DFT results

| Compound | Space group | Case | Method | Remark | Result |
|---|---|---|---|---|---|
| BaSrTiNbO6 | Pmmm | - | DFT-r2SCAN | doubtful: it includes the strain energy of another functional's geometry | formation energy -3.24 eV/atom |
| CoPtNi | Imm2 | (010)-oriented surface, 9.1 Å thick | vdW-DF-cx | - | work function 4.83 eV |
| Ta3Nb2VN6 | P3 | neutral Va_Nb (3-fold site), supercell of 36 atoms | DFT-PBEsol | - | density of states within about 0.4 eV of the Fermi level 0.251 states/eV per atom |
| PtPdMg2 | C2/m | - | DFT-PBE | - | density of states within about 0.2 eV of the Fermi level 0.401 states/eV per atom; mean Fermi velocity 7.272 10⁵ m/s |
| CsRbO2 | Imm2 | (100) surface, 10.5 Å film | PBE+D3 | - | electron affinity 1.07 eV |
| 1T'-molybdenum ditelluride | - | neutral v_Mo (site 1 of 2), supercell of 24 atoms | r²SCAN+D3(BJ) | - | mean outward shift of the defect site's first shell of neighbours 0.060 Å; largest shift of a host atom 0.795 Å |
| TiMoS4 | P-6m2 | Sb_S (next to 3 Mo), 1 of 16 replaced | DFT (LDA) | doubtful: it includes the strain energy of another functional's geometry | substitution energy 2.15 eV |
| WSeTe | P-3m1 | sheet, 2 ML | HSE06@PBE | - | theoretical band gap 1.52 eV |